{"compound": "Ga2MgTe3Se", "space_group": "P1", "method": "r2SCAN+rVV10", "second-order elastic constant C44 [GPa]": 27.7, "second-order elastic constant C55 [GPa]": 27.7, "second-order elastic constant C66 [GPa]": 22.3, "second-order elastic constant C14 [GPa]": 1.2, "second-order elastic constant C15 [GPa]": -3.6, "second-order elastic constant C16 [GPa]": 3.2}
{"compound": "HgTlAsS3", "space_group": "Cmce", "method": "r2SCAN+rVV10", "second-order elastic constant C44 [GPa]": 15.8, "second-order elastic constant C55 [GPa]": 11.4, "second-order elastic constant C66 [GPa]": 16.4}
{"compound": "AuRbO2", "space_group": "Cmcm", "method": "r2SCAN", "second-order elastic constant C11 [GPa]": 20.0, "second-order elastic constant C12 [GPa]": 23.5, "second-order elastic constant C13 [GPa]": 15.6, "second-order elastic constant C22 [GPa]": 70.2, "second-order elastic constant C23 [GPa]": 31.8, "second-order elastic constant C33 [GPa]": 176}
{"compound": "La4As2PSe", "space_group": "P2/m", "method": "r2SCAN+rVV10", "second-order elastic constant C44 [GPa]": 61.0, "second-order elastic constant C55 [GPa]": 60.9, "second-order elastic constant C66 [GPa]": 45.9, "second-order elastic constant C15 [GPa]": -21.7, "second-order elastic constant C25 [GPa]": 21.3, "second-order elastic constant C35 [GPa]": -0.2}